DFT results

Within r2SCAN-D4//ωB97X-D3(BJ), gaseous Si(OMe)3(OtBu) (name: (tert-butoxy)trimethoxysilane) (remark: not checked against measurements) is found to have a vertical ionisation energy (VIE) of 9.12 eV and an AIE of 8.81 eV.

the gas-phase reaction NbI4 → NbI3 + I was studied in PBE0-D3(BJ), where its Nb-I bond length to the leaving ligand in the reactant equals 2.613 angstrom, its Wiberg-Mayer bond order to the leaving group (total) equals 1.15, its relaxed bond force constant k_relaxed for the bond that dissociates equals 186 N/m, its q_Bader(LG), reactant (LG = leaving group) equals -0.40 e and its bond snapping energy (electronic, unrelaxed fragments) equals 326 kJ mol⁻¹.

Within LAK on r2SCAN geometries, an O atom (bonded to 2 In and 1 Ga; 3.28 Å from the defect) at interstitial H (charge +1; as a hydroxyl; nearest metals Zn at 2.5 Å, In at 2.5 Å, Zn at 2.7 Å, In at 2.8 Å and Ga at 3.5 Å) in In-Ga-Zn oxide (amorphous, 3:1:2 metal atomic ratio) (remark: such values missed their lab check; a learned potential made the glass; includes a lasting rearrangement of the glass) is found to have a ¹⁷O NMR quadrupolar coupling parameter C_Q of 5.05 MHz.

Within r2SCAN + Boltzmann transport, θ-CuAl2 (space group I4/mcm) (remark: this method missed its lab check) is found to have a ρ_a(373 K), phonon-limited of 7.18 micro-ohm cm, an electron-phonon resistivity at 373 K along [001] of 6.86 micro-ohm cm and a directionally averaged electron-phonon resistivity at 373 K of 7.07 micro-ohm cm.

A Ga atom (bonded to 4 O; 2.50 Å from the defect) at interstitial H (charge -1; as H on metal; nearest metals In at 1.9 Å, In at 1.9 Å, Ga at 2.5 Å, Ga at 2.6 Å and In at 3.2 Å) in amorphous In-Ga oxide (In:Ga = 2:1) was studied in LAK on r2SCAN geometries (remark: such values missed their lab check; a learned potential made the glass; usually not the lowest form at this charge; includes a lasting rearrangement of the glass), where its ⁷¹Ga C_Q equals 30.9 MHz.

Within HSE06 ΔSCF on r2SCAN geometries, C on S's site next to N on S's site in 2H-MoS2 (space group P63/mmc) (2H polytype, at the measured lattice, charge -1, atom: N with 1 C at 1.58 Å and 3 Mo at 2.04 Å, part of the defect) (remark: such values missed their lab check) is found to have a ΔE_B(N 1s) relative to N_S (q = -1) of 1.26 eV.

Butylphosphonic acid adsorbed on amorphous WO3 with 4.1 OH/nm² (model of the native oxide on W) (supercell area of 1.46 nm²) was studied in transition-state theory on rev-vdW-DF2//r2SCAN+rVV10 (remark: not checked against measurements; one patch of a glass that a learned potential made), where its k_B T² d ln k_des/dT for molecular desorption at 250 °C equals 1.57 eV, its base-10 logarithm of the rate constant for desorption of the intact molecule in s⁻¹ at 150 °C equals 1.2, its base-10 logarithm of the rate constant for desorption of the intact molecule in s⁻¹ at 250 °C equals 4.8, its base-10 logarithm of the rate constant for desorption of the intact molecule in s⁻¹ at 350 °C equals 7.2 and its base-10 logarithm of the rate constant for desorption of the intact molecule in s⁻¹ at 450 °C equals 8.9.

The reaction Ru(tmm)(CO)3 → Ru(tmm)(CO)2* + CO (Ru(tmm)(CO)3 = tricarbonyl(trimethylenemethane)ruthenium) at a full inhibitor layer of butylphosphonic acid (bound by BuPO3H2 + OH* → PC4H10O3* + H2O; 3.4 per nm²) on amorphous SiO2 with 4.1 OH per nm² (1.45 nm² cell, gas at 10 Pa) was studied in transition-state theory on r2SCAN+rVV10 (remark: not checked against measurements; from a constrained structure, not a true saddle; one patch of a glass that a learned potential made; the final products' energy is unknown; the slab has a lower form; with estimated vibrations), where its log10 of the net turnover frequency in s⁻¹ at 150 °C, neglecting competing reactions equals -38.0, its log10 of the net turnover frequency in s⁻¹ at 250 °C, neglecting competing reactions equals -31.1 and its log10 of the net turnover frequency in s⁻¹ at 350 °C, neglecting competing reactions equals -26.4.

Within PBEsol + Boltzmann transport with a constant relaxation time, A15 InNb3 (cell and coordinates from the r²SCAN meta-GGA) (remark: the same calculation in r2SCAN missed its lab check on Hall coefficients for a constant mean free path; the lattice has imaginary phonons at 295 K in one or more functionals; the mean Hall coefficient's sign depends on the scattering that is assumed) is found to have a weak-field ordinary Hall coefficient at 295 K of 0.706 ×10⁻¹⁰ m³/C.

Within transition-state theory on r2SCAN+rVV10, the ligand transfer O* + SiF4 → O-SiF3* + F*, which hands F to a top Ga atom (originally bonded to 3 O) on bare β-Ga2O3(010) (1.37 nm² cell) (remark: not checked against measurements; a higher saddle may lie on the way; the saddle covers only a later part of the step; the surface is metastable, as it has a lower form) is found to have a log10 k (k in s⁻¹) at 150 °C, starting from the adsorbed state of 11.0, a log10 k (k in s⁻¹) at 250 °C, starting from the adsorbed state of 11.3 and a log10 k (k in s⁻¹) at 350 °C, starting from the adsorbed state of 11.6.

An O atom (bonded to 3 In and 1 Zn; 3.83 Å from the defect) at interstitial H (charge +1; as a hydroxyl; nearest metals Zn at 2.4 Å, In at 2.7 Å, In at 2.9 Å, In at 2.9 Å and In at 2.9 Å) in amorphous In-Ga-Zn oxide (In:Ga:Zn = 5:1:3) was studied in LAK on r2SCAN geometries (remark: such values missed their lab check; a learned potential made the glass; includes a lasting rearrangement of the glass), where its ¹⁷O NMR quadrupolar coupling parameter C_Q equals 2.69 MHz.

thermal ALD of CoSi2 on Si-terminated CoSi2(111) from Co(EtCp)2, then Si2Cl6, then H2 (doses: 10 Pa for 2 s then 100 Pa for 10 s then 100 Pa for 10 s, with 5 s purges) was studied in a mean-field microkinetic model on RPBE//rev-vdW-DF2 (worse than guessing on published processes) (remark: this model missed its lab check; growth from the precursor alone may be false; the model has no sink for the precursor's carbon, so any that stays limits growth; no growth of CoSi2; that may be false, as this functional puts deposition too far uphill), where its net Co deposition per ALD cycle at 400 °C equals 0.00 atoms/nm² and its net Si deposition per ALD cycle at 400 °C equals 0.00 atoms/nm².